Within LDA, C12H12N2O2 (P-1) (at 3 GPa) (remark: doubtful) is found to have a mean electron mass of 1.67 electron masses. A sheet of Ge2Bi2S5 was studied in TASK, where its mean electron mass equals 0.18 electron masses. Within HSE06+D3, C14H4Br10 (P-1, #2) is found to have a mean electron mass of 0.66 electron masses. AlBN2 (P-4m2, #115) (under biaxial strain of -1.5% in the (110) plane) was studied in PBEsol, where its mean electron mass equals 0.41 electron masses. Within HSE06, BaMg2P2O8 (P-3, #147) (under biaxial strain of -1% in the (0001) plane) is found to have a mean electron mass of 0.52 electron masses. CSe2 (P4_2/mnm, #136) was studied in rVV10 (remark: doubtful), where its mean electron mass equals 0.82 electron masses. SiO2 (P6_322, #182) (uniaxially strained by -3% along [1-100], zero transverse strain) was studied in r²SCAN, where its mean electron mass equals 0.56 electron masses. As measured, SiO2 (amorphous) has an electron mass of 0.5 m_e (film, tunnelling effective mass, thermally grown thin oxide, Fowler-Nordheim tunnelling). BaSiTe3 (C2/m) was studied in GLLB-SC, where its mean electron mass equals 0.77 electron masses. Within r²SCAN, PbCd2HgSe4 (Ama2, #40) is found to have a mean electron mass of 0.35 electron masses. Al2Ga2Sb3As (P3m1, #156) was studied in TASK, where its mean electron mass equals 0.16 electron masses. Within LDA, C14H16Cl2N2O6 (P-1, #2) (at 4 gigapascals) (remark: doubtful) is found to have a mean electron mass of 6.06 electron masses. Within HSE06, tetragonal CaTiO3 (I4/mcm, #140) (ε_[100] = +2.4%, uniaxial) is found to have a mean electron mass of 0.79 electron masses.